Task: estimate the LDA result for Mg$_{6}$SiSnGe (space group Imm2) (remark: doubtful: it includes the strain energy of another functional's geometry).
Answer: alloy formation enthalpy from the Immm parent compounds Mg$_{6}$SiGe$_{2}$ and Mg$_{6}$SiSn$_{2}$ 6.282 meV atom⁻¹